Crystal	Space group	Method	Mg–F nearest-neighbor distance [Å]	Zn–F nearest-neighbor distance [Å]	Sr–F nearest-neighbor distance [Å]
SrMgZnF6	P-31c	r2SCAN	1.98	2.03	2.44